Ba3ZrTi2O9 (P4/mmm), shear strain of +4.5% between the [100] and [001] directions by HSE -> computed band gap Eg 3.19 eV
MgCd2Hg3Se6 (P3m1), +3% axial strain in the [1-100] direction by PBE+D3(BJ)+SOC -> computed band gap Eg 0.00 eV
ordered AlSe0.5S0.5 (P3m1), P3m1 ordered phase, 33% dissimilar pairs by PBE+D3(BJ) -> computed band gap Eg 1.20 eV
Ti3Mo2Cu5 (P3m1), at p = 5 GPa by GGA-PBEsol -> computed band gap Eg 0.00 eV
Bi3AsSe6, 2D sheet by PBE0@PBE -> computed band gap Eg 1.75 eV
SrPtZn (Ima2), +0.8% biaxial strain in the (001) plane by LDA -> computed band gap Eg 0.00 eV
AsFeNi2O6 (R3) by r²SCAN -> computed band gap Eg 0.56 eV
ordered W0.75Mo0.25Si2 (Cmmm), +0.5% (100) biaxial strain by r²SCAN -> computed band gap Eg 0.00 eV
h-boron nitride, under uniaxial strain of +1.6% in the [1-100] direction, other dimensions fixed by GFN1-xTB (tight binding) -> computed band gap Eg 3.29 eV; vs experiment: unstrained BN (hexagonal, P63/mmc): band gap 6.4 eV (approximate)
BiSbS3, 2D sheet by HSE06@PBE -> computed band gap Eg 1.96 eV
Li2PdO2 (Immm), under biaxial strain of +3% in the (100) plane, other dimensions fixed by RPBE -> computed band gap Eg 0.95 eV
tetragonal Be12Ti by MS2 -> computed band gap Eg 0.00 eV
In2GaAlP4 (Cm), -3% biaxial strain in the (001) plane, other dimensions held by HSEsol -> computed band gap Eg 1.92 eV; vs experiment: unstrained Al0.25Ga0.25In0.5P (alloy, F-43m): band gap 2.25 eV (disordered alloy, at direct-indirect crossover composition)
beta-trisilicon tetranitride by HSE -> computed band gap Eg 5.80 eV; vs experiment: Si3N4 (amorphous): band gap 5.0 eV (stoichiometric)
AgSi2 (I4/mcm) by GGA-PBE -> computed band gap Eg 0.00 eV
ScNbGe2 (Amm2) by GGA-PBEsol -> computed band gap Eg 0.00 eV